Compound, Symmetry, Case, Functional, Remark, Result
monoclinic zirconia, P2₁/c, "Mg_Zr-C_O, charge +2, on the O site with 3 Zr at 2.05 to 2.16 Å, atom: C with 2 O at 1.31 to 1.34 Å, 1 Mg at 2.35 Å and 2 Zr at 2.43 to 2.65 Å, part of the defect", HSE06 ΔSCF on r2SCAN geometries, such values missed their lab check, C 1s BE shift referenced to the C_i defect with charge +4 -3.69 eV
Ru substituting for one Sc atom at a depth of 4.8 Å in Sc-terminated ScSi(010), -, axes c < a < b, r2SCAN+rVV10 on rescaled rev-vdW-DF2 geometries, "the same calculation in rev-vdW-DF2 missed its lab check on pure metals; run without spin, though it may be magnetic", substitution energy of Ru for Sc relative to bulk Ru and bulk Sc 1.95 eV
gas-phase reaction Cr(PF3)3 → Cr(PF3)2 + PF3, -, -, ωB97M-V//PBE0-D3(BJ), this method missed its lab check; a ground state's spin is unsure, "bond dissociation enthalpy, ΔH_298 90.1 kJ mol⁻¹; reaction Gibbs free energy at 298 K and 1 bar 44 kJ mol⁻¹; reaction Gibbs free energy at 500 K and 1 bar 9 kJ mol⁻¹; reaction Gibbs free energy at 700 K and 1 bar -25 kJ mol⁻¹"
RhSi (rhodium silicide), Pnma, off-center H on the Rh site, DFT (PBEsol), not checked against measurements, "defect formation energy relative to the lowest-energy H site at the Rh-rich limit where a native defect becomes spontaneous 3.75 eV; defect formation energy relative to the lowest-energy H site at the Si-rich limit where a native defect becomes spontaneous 0.35 eV; formation energy relative to the most stable H site, at the midpoint of the chemical potential range 1.85 eV"
amorphous Al₂O₃ film surface with an areal OH density of 7.2/nm², -, "reaction O-H* + Mo(NMe2)4 → O-Mo(NMe2)3* + HNMe2 (Mo(NMe2)4 = tetrakis(dimethylamido)molybdenum) at a full inhibitor layer of bis(dimethylamino)dimethylsilane (bound by SiMe2(NMe2)2 + H* → SiC4H12N* + C2H7N; 1.8 per nm²), simulation cell cross-section 1.11 nm²", r2SCAN+rVV10, not checked against measurements; its electronic state is in doubt; one patch of a glass that a learned potential made; the slab has a lower form, "reaction energy to the adsorbed products, relative to the separated reactants 0.02 eV"
monoclinic gallium oxide, -, "V_Ga center, charge 0, spin 1/2, on the Ga site with 4 O at a mean 1.84 Å, about C1 symmetry, nucleus: Ga with 5 O at 1.88 to 2.10 Å, 3.79 Å from the atom with the most spin", DD-PBE0 on HSE06 geometries, this charge is never the stable one, nuclear quadrupole coupling constant (NQCC) of gallium-69 29.4 MHz; net spin within the atom's Voronoi cell 0.002 electrons
ScAl7N8, Cm, "Ta on Al's site, an ordered alloy, on the 2a site with 4 N neighbours at a mean 1.91 Å", DFT (r2SCAN), -, "Q_Bader(Ta), q = +2 2.56 e; Q_Bader(Ta), q = +1 2.21 e; Q_Bader(Ta), q = -2 0.98 e"
H-terminated Si(100)-(2×1) (initially one H per dimer atom) with 6.8 H atoms per nm² replaced by Cl, -, "recoil ejection of Cl from the surface, chlorine at the very top of the slab, attached through 1 Cl–Si bond, recoiling perpendicularly outward, 0 K, 1.18 nm² cell", r2SCAN molecular dynamics, not checked against measurements, "estimated residual outward kinetic energy of Cl after escape, for a recoil energy of 5.111 eV 0.16 eV; estimated residual outward kinetic energy of Cl after escape, for a recoil energy of 5.991 eV 1.25 eV"
"one Ta atom on free-standing monolayer h-BN with a 21.8° tilt boundary of pentagons and heptagons, with B-B bonds", -, at the transition state for passing through, r2SCAN+rVV10, -, E_def of the sheet 7.62 eV
SiH₃Cl* → SiH₂Cl* + H* on Ni/Si-terminated NiSi(111), -, -, rev-vdW-DF2, this method missed its lab check; the saddle is mainly another motion than the bond's breaking, activation energy (E_a) relative to the adsorbed reactant state 0.17 eV; transition-state energy referenced to the vapour-phase reactant -0.18 eV
a Si dangling bond (backed by two Ge and one O) near the interface of HfO2/SiO2 on Si0.75Ge0.25(001) strained to Si, -, "0.4 Å into the Si0.75Ge0.25 from interface 4, the lower (001) face of Si0.75Ge0.25 against SiO2, Fermi level at the VBM of Si0.75Ge0.25, against H2 molecules", DFT (r2SCAN), one site in one model; not checked against measurements, formation energy relative to the H-passivated site (q = +1) 1.61 eV; formation energy relative to the H-passivated site (q = 0) 1.33 eV; formation energy relative to the H-passivated site (q = -1) 1.81 eV
one Pt atom on free-standing monolayer 1H-MoS2 with one Mo vacancy, -, -, HSE06+rVV10 on r2SCAN+rVV10 geometries, not checked against measurements; a trap on the path costs more to leave; leaving the opening costs more, through-sheet diffusion barrier from where the atom lands 0.00 eV
aqueous Hf–N bond scission via acid hydrolysis with H₃O⁺ in a Hf(OH)₃-NHHf(OH)₃ cluster representing the oxidized surface of hafnium nitride, -, "1 M etchant, +3 explicit H2O, hydrolytic cleavage", ωB97M-V/SMD//B3LYP-D4, "this method missed its lab check; no saddle was found, so a constrained structure stands in for it; includes the metal's uptake of water; the metal may hold too few waters; forms with a further bridge, which can be much lower, were left out", transition-state electronic energy for Hf–N bond cleavage relative to separated reactants -195.6 kJ mol⁻¹
Zr-doped polar orthorhombic HfO₂ (Pca2₁) with Zr on 75% of cation sites, -, "cell and ions relaxed to zero stress, single Zr₂₄Hf₈O₆₄ SQS cell, single-domain state, 1 along the long axis, 3 along P measured from the fluorite phase", hybrid DFT (HSE06), not checked against measurements, e33 piezoelectric coefficient -1.38 C/m2; e31 piezoelectric coefficient -1.96 C/m2; e32 piezoelectric coefficient -1.69 C/m2; e15 piezoelectric coefficient -0.32 C/m2; e24 piezoelectric coefficient 0.62 C/m2
"m-HfO₂ (-101) slab in vacuum (P21/c, 8 cation layers)", -, "O → NH substitution, 3 per 35 Å² on each side", r2SCAN+rVV10, not checked against measurements, "surface relaxation of the metal-layer spacing d_1,2 compared with the bulk crystal (first layer outermost, mean of both surfaces) -20.8 %; surface relaxation of the metal-layer spacing d_2,3 compared with the bulk crystal (first layer outermost, mean of both surfaces) 2.2 %; surface relaxation of the metal-layer spacing d_3,4 compared with the bulk crystal (first layer outermost, mean of both surfaces) 1.7 %; surface relaxation of the metal-layer spacing d_4,5 compared with the bulk crystal (first layer outermost, mean of both surfaces) 0.9 %"
amorphous 3:1:1 indium-gallium-zinc oxide, -, "O atom (bonded to 2 In, 1 Ga and 1 Zn at 1.85 to 2.23 Å), undefected host, quenched structure no. 2", HSE06 on r2SCAN geometries, such values missed their lab check; a learned potential made the glass, ¹⁷O quadrupolar coupling constant C_Q 3.04 MHz
short-circuited Ru(0001)/Hf₀.₅Zr₀.₅O₂(111)/Ru(0001) capacitor with a polar Pca2_1 film, -, "6 cation planes thick, ordered alloy, hcp Ru strained to fit the film, abrupt single-domain model, polarization counted from cubic fluorite, polarized from bottom to top, with one added H atom just above cation plane 1 from the bottom (by its place in the cubic fluorite), one per 45 Å², neutral cell", PBEsol on r2SCAN+rVV10 geometries, not checked against measurements, "formation energy of the added H (relative to H2 at 0 K, uncorrected) 0.39 eV"
clean ruthenium (0001) surface, -, "reaction C5H7O2* + H2O → Hacac + OH* at a full inhibitor layer of acetylacetone (enol) (bound by Hacac → C5H7O2* + ½ H2; 2.5 per nm²), simulation cell cross-section 1.57 nm²", optB88-vdW//r2SCAN+rVV10, r2SCAN+rVV10 missed its lab check on layers' densities and losses, "reaction energy to the adsorbed products, relative to the separated reactants -0.32 eV; reaction energy including product desorption, relative to the separated reactants 0.81 eV; energy cost of desorbing the volatile by-product 1.13 eV"
holes self-trapped as a peroxide in the +2 charge state in amorphous indium gallium oxide (In:Ga atomic ratio 3:1), -, "within a few angstroms of a valence-band-edge oxygen atom, originally with indium neighbors at 2.02, 2.05 and 2.10 Å, Fermi energy at the conduction band edge, with respect to the perfect film", DD-PBE0, "a learned potential made the glass; not checked against measurements, and a related check on crystals missed; one site in one model", charged-state formation energy (q = +2) 3.38 eV
MoP (molybdenum phosphide), P-6m2, "freestanding 0.84-nm-thick (10-10)-oriented thin film, 6-atomic-layer slab, asymmetric termination, ordered H adsorption on the P-terminated top side at a coverage of 9.7 × 10¹⁴ atoms/cm²", PBEsol + non-self-consistent spin-orbit coupling on rescaled r2SCAN geometries, -, Fermi-level DOS normalized per conductor atom 0.710 states/(eV atom)
interstitial N at the tetragonal MoSi₂(110)/Si-terminated 3C-SiC(111) coincidence interface, -, "areal solute density 1/0.71 nm⁻², commensurate 4:9 surface cells, θ = 0.1°, ε(SiC) = -2%, -2.3%", DFT (r2SCAN), "not checked against measurements; an idealized interface, with no sites tried inside the SiC", "ΔE_FS of an interstitial solute, bulk MoSi₂ site to MoSi₂ fracture surface (negative if bound) -4.67 eV"
InSe/Al₂Te₃ heterobilayer with polar α-In₂Se₃-type Al₂Te₃, -, "1×1 InSe on the octahedral side of a 1×1 polar layer, the latter strained to match with its dipole pointing away from the interface", rev-vdW-DF2, not checked against measurements, valence band maximum with respect to the top-surface vacuum level -5.660 eV; energy of the conduction band bottom with the top-side vacuum level set to zero -4.869 eV
gas-phase dissociative ionization e⁻ + SiMe2I → SiMe2 + I⁺ + 2 e⁻, -, -, CCSD(T)//ωB97X-D3(BJ), not checked against measurements, thermodynamic threshold energy at 0 K 12.50 eV
"etch reaction of Ge(GeH₃)(OH)₂-GeH₃ with NH₄⁺/HF₂⁻ (germanium cluster model, Ge-Ge bond breaking, aqueous)", -, "3 additional explicit water molecules, 1 M preassociated etchant, alternative associative pathway, not the lowest path found", PBE0-D3(BJ)/SMD//B3LYP-D4, this method missed its lab check; ωB97M-V's barriers for Ge and SiGe are far above those from measured etch rates, Gibbs free energy barrier at 25 °C (largest rise from the reactants or any preceding minimum) 124.7 kJ mol⁻¹
a-SiO₂ in the dried state (surface concentration of free OH: 1.4/nm²) with Si sites that are strained and exposed, -, "aniline adsorbed, 1.45 nm² surface unit cell, gas-phase pressure of 10 Pa", transition-state theory on rev-vdW-DF2//r2SCAN+rVV10, not checked against measurements; one patch of a glass that a learned potential made; the slab has a lower form, "log10 of the fractional coverage of physisorbed or chemisorbed intact molecules in equilibrium with the gas at 250 °C, not counting reactions -0.2"
surface step RhCl(CO)₂* + O* → RhCl(CO)* + CO₂* on the (111) face of rhodium, -, -, rev-vdW-DF2, "this method missed its lab check; the saddle is only one stage's, and another may be higher; a lower path, on which other bonds change too, may exist; DFT didn't follow the whole path", reaction barrier referenced to the separately adsorbed reactants 1.65 eV
amorphous 2:1:3 indium-gallium-zinc oxide, -, "O atom (bonded to 2 In and 2 Zn; 3.13 Å from the defect) at interstitial H (charge +1; as a hydroxyl; nearest metals Zn at 2.5 Å, Zn at 2.5 Å, In at 2.7 Å, Zn at 2.7 Å and In at 3.0 Å)", LAK on r2SCAN geometries, "such values missed their lab check; a learned potential made the glass; the sign means little, as η is near 1", ¹⁷O quadrupolar coupling constant C_Q 1.10 MHz
wurtzite ZnO alloyed with Sr at 25% of the cation sites, -, "stress-free, Zn₃₆Sr₁₂O₄₈ SQS supercell, one configuration, monodomain", DFT-LDA, the same calculation in r2SCAN+rVV10 missed its lab check, "d33,f piezo coefficient of a clamped thin film (c-axis direction) 9.52 pm/V"
gaseous PdBr2⁺, -, "doublet, rearranged, cation of: palladium dibromide", ωB97X-D3(BJ), -, Pd-Br distance (min.) 2.579 Å; angle Br-Pd-Br 53 deg
the reactant complex of the gas-phase ligand exchange Al(CH3)2Cl + Al(C2H5)3 → Al(C2H5)(CH3)2 + Al(C2H5)2Cl, -, singlet, ωB97X-D3(BJ), -, entropy relative to the separated reactants at 298 K and 1 bar -211.8 J/(mol K); length of the additional Al–Al bond between the two reactants 2.53 Å; Mayer bond order for the extra Al-Al bond linking the two reactants 0.23; C–Al distance for the extra bond between the two reactants 2.15 Å; C-Al Mayer bond order (extra bond between the reactants) 0.59; Hirshfeld charge of the first reactant fragment -0.05 e
the gas-phase reaction La(iPr-amd)3 → La(iPr-amd)2 + iPr-amd, -, "iPr-amd: N,N'-diisopropylacetamidinato", a collision-limit estimate on r2SCAN-D4//PBE0-D3(BJ), not checked against measurements; the functionals disagree widely, upper bound on log10(k∞/s⁻¹) at 200 °C -26.9; upper bound on log10(k∞/s⁻¹) at 300 °C -18.3; upper bound on log10(k∞/s⁻¹) at 400 °C -12.3
SrNi2Ge, P63/mmc, -, hybrid DFT (HSE06), not checked against measurements, "a-axis ρ₀λ figure of merit in the constant-mean-free-path approximation 7.51 ×10⁻¹⁶ Ω m²; c-axis ρ₀λ figure of merit in the constant-mean-free-path approximation 76.9 ×10⁻¹⁶ Ω m²; product of bulk resistivity and electron mean free path, averaged over current directions, with constant mean free path 10.7 ×10⁻¹⁶ Ω m²"